DFT results

We ran r2SCAN+rVV10 on Ba2LaAu in P4mm and found that its DOS near EF (about ±0.2 eV) is 1.287 states/eV per atom and its ⟨vF⟩ is 2.783 10⁵ m/s.

We ran GGA-PBEsol on Bi(Te) in PdTe in No. 160 (16.7% Bi substitution) and found that its DOS near EF (about ±0.4 eV) is 0.391 states/eV per atom.

When Al2FeVMn2Ti2 in No. 115 is calculated with MS2, the DOS near EF (about ±0.4 eV) is 0.900 states/eV per atom, the spin polarization ratio near the Fermi energy is -37.99 % and the largest on-site spin moment is 2.897 μB.

We ran GGA-PBEsol on the (001) face of MoV2O6 in No. 136 (12.3 Å thick) (remark: doubtful) and found that its surface energy is 1.37 J/m².